First-principles data

At the r2SCAN, initial state alone level, Ta2PdS6 (space group C2/m) (element: S) shows a mean initial-state EB(S 2p3/2) of 161.22 eV and a range of initial-state S 2p3/2 binding energies across sites of 0.36 eV. According to r2SCAN, initial state alone, Ca3PbS4 (space group Pm-3m) (element: S) has a mean initial-state EB(S 2p3/2) of 160.79 eV and a range of initial-state S 2p3/2 binding energies across sites of 0.09 eV.